Formula & Case & Method & Remark & Result \\
\hline
(Ba, W) co-doped monoclinic ZrO2 (P21/c) with 6.25% Ba and 6.25% W on the cation sites & zero pressure, one Zr28Ba2W2O64 SQS & r²SCAN+rVV10 & - & mean bond length of barium atoms 2.509 Å \\
8-formula-unit BaTiO3 perovskite supercell with 1 Pb substituted for Ba & relaxed to zero stress, R3m symmetry & r²SCAN+rVV10 & not checked against measurements & avg. bond distance for Ba 2.825 Å; d_min of Ba bonds 2.747 Å; effective number of nearest neighbors around Ba 11.9; largest Ba displacement magnitude u_max from ideal positions 0.12 Å; avg. bond distance for Pb 2.759 Å; d_min of Pb bonds 2.583 Å \\
rock-salt BaO with 1 Mg for Ba in 16 formula units & stress-free, space group R3m & r²SCAN+rVV10 & not checked against measurements & avg. bond distance for Ba 2.741 Å; d_min of Ba bonds 2.528 Å; effective number of nearest neighbors around Ba 5.8; largest Ba displacement magnitude u_max from ideal positions 0.18 Å; avg. bond distance for Mg 1.966 Å; d_min of Mg bonds 1.966 Å \\
8-formula-unit perovskite BaZrO3 cell containing 1 Ga and 1 Ta in place of Zr atoms & most stable of the configurations tested, unstressed P4/m structure & r²SCAN+rVV10 & not checked against measurements; its symmetry isn't settled & avg. bond distance for Ba 2.934 Å; d_min of Ba bonds 2.855 Å; effective number of nearest neighbors around Ba 11.9; largest Ba displacement magnitude u_max from ideal positions 0.09 Å; avg. bond distance for Zr 2.092 Å; d_min of Zr bonds 2.066 Å \\
(Sr, Zr) co-substituted perovskite BaTiO3 (6 Sr on Ba sites and 6 Zr on Ti sites per 8 formula units) & single SQS cell, no applied stress, Cc space group & r²SCAN+rVV10 & not checked against measurements & avg. bond distance for Ba 2.858 Å; d_min of Ba bonds 2.646 Å; effective number of nearest neighbors around Ba 10.4; largest Ba displacement magnitude u_max from ideal positions 0.07 Å; avg. bond distance for Sr 2.734 Å; d_min of Sr bonds 2.521 Å \\
perovskite (BaZrO3)_8 cell with 1 O missing and Ga occupying 2 of the Zr positions & lowest-energy supercell configuration found, free of stress, orthorhombic Amm2 & r²SCAN+rVV10 & not checked against measurements; its symmetry isn't settled & avg. bond distance for Ba 2.931 Å; d_min of Ba bonds 2.862 Å; effective number of nearest neighbors around Ba 11.4; largest Ba displacement magnitude u_max from ideal positions 0.05 Å; avg. bond distance for Zr 2.090 Å; d_min of Zr bonds 2.056 Å \\
8-formula-unit BaTiO3 perovskite supercell with 1 Zn substituted for Ba & relaxed to zero stress, P4mm symmetry & r²SCAN+rVV10 & not checked against measurements & avg. bond distance for Ba 2.822 Å; d_min of Ba bonds 2.702 Å; effective number of nearest neighbors around Ba 11.5; largest Ba displacement magnitude u_max from ideal positions 0.27 Å; avg. bond distance for Zn 2.051 Å; d_min of Zn bonds 2.051 Å \\